First-principles data

At the r²SCAN level, a Zn atom (bonded to 4 O; 3.27 Å from the defect) at an O vacancy (charge +2; the missing O was bonded to 2 In and 1 Ga; nearest metals In at 2.1 Å, In at 2.4 Å, Ga at 2.8 Å, Ga at 3.1 Å and Zn at 3.3 Å) in In-Ga-Zn oxide (amorphous, 2:3:1 metal atomic ratio) (remark: such values missed their lab check; a learned potential made the glass; includes a lasting rearrangement of the glass) shows a ⁶⁷Zn NQCC (C_Q) of 22.5 MHz and an EFG tensor asymmetry of 0.35.